| crystal | space group | theory | mean electron effective mass [m_e] |
|---|---|---|---|
| Cs$_2$Mg$_2$Te$_2$Se | C2/m | r2SCAN+rVV10 | 0.27 |
| Rb$_2$MgBe$_2$Se$_4$ | C2/m | r²SCAN | 0.46 |
| C8H26Br6O4S4Te | P-1 | r2SCAN+rVV10 | 3.60 |
| Rb2Bi2US6 | C2/m | r2SCAN+rVV10 | 22.00 |
| C12H14N2O8S2 | P21/c | r2SCAN+rVV10 | 5.40 |
| Ag$_2$CrO$_2$(PO$_4$) | C2/m | r2SCAN+U | 8.20 |
| Mg2BeCl6 | C2/c | r2SCAN+rVV10 | 0.46 |
| CaCd$_4$F$_{10}$ | I4/mmm | r²SCAN | 0.50 |
| plumboselite (Pb$_3$O$_2$(SeO$_3$)) | Cmc2$_1$ | r2SCAN+rVV10 | 1.00 |
| K$_3$Co$_2$O$_4$ | C2/c | r2SCAN+U | 2.50 |
| Al3H7S | P3m1 | r2SCAN+rVV10 | 1.30 |
| BaC$_2$O$_4$·2H$_2$O | P2$_1$/c | r2SCAN+rVV10 | 4.90 |
| NiS$_6$F$_2$ | C2/m | r2SCAN+rVV10 | 1.40 |
| C$_8$H$_{15}$NO$_6$ | P2$_1$ | r2SCAN+rVV10 | 13.00 |
| Ba$_2$WO$_3$F$_4$ | Cc | r²SCAN | 2.10 |
| Ra$_2$Ca$_2$Sb$_2$O | I4/mmm | r2SCAN+rVV10 | 0.24 |
| Sr$_2$TmWO$_6$ | C2/m | r2SCAN+U | 1.00 |
| NiPd3S4 | P42/m | r²SCAN | 0.57 |
| K$_2$Zr(NH$_2$)$_6$ | R$\bar{3}$c | r²SCAN | 1.30 |
| Y4TeSe5 | C2/m | r2SCAN+rVV10 | 0.37 |
| C10H8N2O6V2Zn | P-1 | r2SCAN+rVV10 | 13.00 |
| SiH$_2$Cl$_2$ | Fdd2 | r2SCAN+rVV10 | 0.76 |
| Sr2CaAl2P4 | C2/m | r²SCAN | 0.33 |
| TlBiGeS$_3$ | P2$_1$/m | r2SCAN+rVV10 | 0.34 |